First-principles data

| crystal | symmetry | functional | result | measured |
|---|---|---|---|---|
| sodium trichlorostannate | R3c, rhombohedral | r²SCAN | shear elastic modulus 4 GPa; Young's modulus E 11 GPa | - |
| silver monoiodide | P3_221, trigonal | r2SCAN+D4 | formation energy from the elements -0.26 eV/atom | AgI (phase not stated): formation enthalpy -61.84 kJ/mol (298 K) |